single H2 molecule in an interstitial position in amorphous InGaZnO4, vs. gas-phase H2, Fermi level set to the CB edge / DD-PBE0 (remark: a learned potential made the glass; not checked against measurements) / σ(E_form) over void-adjacent sites (intact H2, q = 0): 0.09 eV